MACE-MPA-0 (machine-learned potential) predicts that Cd4As2Se (space group P-6m2) has a volume per atom of 31 Å³ per atom.
PET-OMat-S (machine-learned potential) predicts that LiTiV2O6 (space group Cm) (remark: without LO-TO splitting) has a highest phonon wavenumber at q = 0 (without LO–TO splitting) of 695 cm⁻¹.
DFT-LDA predicts that V2MnNi (space group P4/mmm) has a calculated bandgap energy of 0.0 eV.
DFT (PBE) gives AgCu2In (space group P4/mmm) a Debye temperature from elastic constants of 222.4 K.
DFT (PBEsol) predicts that InGa3Sb2P6 (space group P-4m2) has a mean density of states in a window of roughly ±0.4 eV centred on EF of 0.393 states/eV per atom.
DFT (PBEsol) gives Mn5FeSn2 (space group Amm2) a formation energy from the elements of 0.1 eV/atom.
r2SCAN meta-GGA predicts that ordered Sc0.75In0.25N (space group P21/m) (+1.5% [100] uniaxial strain) has a calculated bandgap energy of 1.3 eV.
r2SCAN meta-GGA predicts that tetragonal perovskite monostrontium ruthenate (space group I4/mcm) has a mean density of states in a window of roughly ±0.2 eV centred on EF of 0.233 states/eV per atom, a spin polarization near the Fermi level of -94.12 % and a maximum local spin moment of 1.115 μ_B. Experiment gives SrRuO3 (perovskite, Pnma) an ordered moment of 1.4 μB (for Ru, neutron diffraction).